Simulation summary

Formula; Space group; Functional; Calculated band gap [eV]
rhombohedral ordered Sc0.5In0.5N; R-3m, rhombohedral; HSE06; 3.07